Computed values

a-In–Ga–Zn–O with cation ratio In:Ga:Zn = 3:2:1, 24 Ga atoms, quenched structure 5, no defects; r2SCAN meta-GGA (remark: not checked against measurements; a learned potential made the glass); atom-to-atom spread (1σ) of the initial-state Ga 1s shift: 0.18 eV; most negative Ga 1s core-level binding-energy shift from the average (initial-state approximation): -0.61 eV; highest initial-state Ga 1s binding energy minus the mean for the same atoms: 0.34 eV
amorphous In-Ga-Zn oxide (In:Ga:Zn = 2:3:1), 36 Ga atoms, defect-free, quenched sample 6; r2SCAN meta-GGA (remark: not checked against measurements; a learned potential made the glass); atom-to-atom spread (1σ) of the initial-state Ga 1s shift: 0.26 eV; most negative Ga 1s core-level binding-energy shift from the average (initial-state approximation): -0.46 eV; highest initial-state Ga 1s binding energy minus the mean for the same atoms: 0.50 eV
amorphous Ga-Zn-O with Ga:Zn = 1:1, 36 Ga atoms, quenched structure 4, no defects; r2SCAN meta-GGA (remark: not checked against measurements; a learned potential made the glass); atom-to-atom spread (1σ) of the initial-state Ga 1s shift: 0.22 eV; most negative Ga 1s core-level binding-energy shift from the average (initial-state approximation): -0.44 eV; highest initial-state Ga 1s binding energy minus the mean for the same atoms: 0.44 eV